DFT results

When rhombohedral GdTlSe2 (R-3m) is calculated with r²SCAN, the Voigt–Reuss–Hill shear modulus is 24.33 GPa, the E_Hill is 61.23 GPa, the stiffness matrix element C11 is 77.12 GPa, the stiffness matrix element C12 is 22.22 GPa, the stiffness matrix element C13 is 27.73 GPa and the stiffness matrix element C33 is 70.34 GPa.